DFT results

## AsB$_{4}$N$_{3}$ [#215]
PBEsol0 results
mixing energy relative to BN and BAs in the F$\bar{4}$3m structure: 715.6 meV/atom